Computed values

Q: What does B3LYP give for BaHfAsPO8 in Cm, monoclinic (+2.4% biaxial strain in the (100) plane)?
A: The calculated E_gap is 6.6 eV.

Task: estimate the PBEsol result for ScAl2SiNO in R-3m, rhombohedral.
Answer: calculated E_gap 0.0 eV

Task: estimate the PBEsol result for PbRu2S6 in P-31m.
Answer: calculated E_gap 0.0 eV

Task: estimate the HSE06 result for cubic SrNbO3 (+1.6% biaxial strain in the (111) plane).
Answer: calculated E_gap 0.0 eV

Q: What does PBEsol0 give for Mg3HgZn2S6 in Cm?
A: The calculated E_gap is 3.5 eV.

Q: What does r2SCAN give for ordered Cd0.125Hg0.875Te in C2/m, monoclinic?
A: The calculated E_gap is 0.0 eV.

Task: estimate the GW (G0W0@r2SCAN) result for C6Cl4O2 in P21/c (-0.75% biaxial strain in the (001) plane).
Answer: calculated E_gap 4.2 eV

Task: estimate the WC result for Ba4Al6O12Se in I-43m.
Answer: calculated E_gap 2.9 eV

Q: What does B1WC give for BaMgLaTaO6 in F-43m?
A: The calculated E_gap is 5.0 eV.

Q: What does PBEsol give for ordered Pd2In0.5Ga2.5 in Cm, monoclinic (+2.25% shear strain between [010] and [100])?
A: The calculated E_gap is 0.0 eV.

Task: estimate the r2SCAN result for CuAu-I ordered In0.5Ga0.5As.
Answer: calculated E_gap 0.3 eV
Experimentally, In0.5Ga0.5As (alloy, F-43m) has a band gap of 0.81 eV.

Q: What does r2SCAN0 give for Ca2LaInS4 in P2/m, monoclinic (+2.4% biaxial strain in the (001) plane)?
A: The calculated E_gap is 1.4 eV.

Q: What does HSE06 give for ordered Ta0.5Nb0.5Mo in Pmmm, orthorhombic (-3% biaxial strain in the (010) plane)?
A: The calculated E_gap is 0.0 eV.

Task: estimate the mBEEF result for Sr2PtAuAl12 in I4/mmm.
Answer: calculated E_gap 0.0 eV

Task: estimate the r2SCAN50 result for C11H7N in P21 (+1.5% biaxial strain in the (001) plane).
Answer: calculated E_gap 5.7 eV

Task: estimate the HSE06 result for MnFe4Al3 in P4/mmm, tetragonal (+2% uniaxial strain along [001]) (remark: doubtful: the cell isn't fully relaxed).
Answer: calculated E_gap 0.0 eV

Q: What does TM give for ScGaCl6 in C2, monoclinic?
A: The calculated E_gap is 3.5 eV.

Task: estimate the HSE06 result for HfTaNbWC4 in Cm, monoclinic (-1.5% uniaxial strain along [001], other dimensions held).
Answer: calculated E_gap 0.0 eV

Task: estimate the TASK result for Cd3CaO4 in Cmmm, orthorhombic (+1% biaxial strain in the (001) plane).
Answer: calculated E_gap 1.5 eV

Q: What does HSE06 give for Zr2OsCo in R-3m (+3% biaxial strain in the (110) plane, other dimensions held) (remark: not the ground state)?
A: The calculated E_gap is 0.0 eV.

Q: What does HSE06 give for Lu2Pd5B4 in Fmmm, orthorhombic?
A: The calculated E_gap is 0.0 eV.

Task: estimate the PBEsol result for PbRhO3 in P63/mmc, hexagonal.
Answer: calculated E_gap 0.0 eV

Task: estimate the GW (G0W0@LDA) result for SrAlGeH in P3m1, trigonal (+2% biaxial strain in the (10-10) plane).
Answer: calculated E_gap 0.9 eV

Q: What does HSE06 give for LaPd2Al2 in P4/nmm, tetragonal?
A: The calculated E_gap is 0.0 eV.

Q: What does PBEsol+DMFT give for Co4NiVS8 in R3m, rhombohedral (+3% biaxial strain in the (0001) plane)?
A: The calculated E_gap is 0.0 eV.

Task: estimate the HSE06 result for Co2PdPtMn8 in C2/m (remark: doubtful: the cell isn't fully relaxed).
Answer: calculated E_gap 0.0 eV

Q: What does mBEEF give for Sc3TiSn2N2 in P3m1, trigonal (-0.8% biaxial strain in the (0001) plane)?
A: The calculated E_gap is 0.0 eV.

Q: What does r2SCAN give for CuBSSe in Cc (at 12 GPa)?
A: The calculated E_gap is 1.4 eV.

Task: estimate the HSE06 result for Li5PSe in P4/mmm, tetragonal (on the lattice of Li5PS).
Answer: calculated E_gap 2.1 eV

Q: What does HSE06 give for Hf2SSeTe2 in Pmm2 (at 1 GPa)?
A: The calculated E_gap is 0.0 eV.

Task: estimate the LDA result for MgHgZnTe3 in Imm2, orthorhombic (+5.4% shear strain between [010] and [001]).
Answer: calculated E_gap 0.4 eV

Q: What does HSE06 give for CoGa2 in P4/mmm, tetragonal?
A: The calculated E_gap is 0.0 eV.